Simulation summary

Crystal & Case & Theory & Remark & Isotropic component of the tin-119 hyperfine tensor [MHz] & Anisotropic ¹¹⁹Sn hyperfine coupling constant b (A∥ = a + 2b) [MHz] \\
\hline
rutile tin dioxide & Os replacing Sn (OsSn), charge +3, spin 1/2, about D2h symmetry, nucleus: Sn with 6 O at 2.03 to 2.18 Å, 3.24 Å from the atom with the most spin, mean of 2 alike & PBEsol on HSE06 geometries & the isotropic part lacks core polarization & -873 & -27.6 \\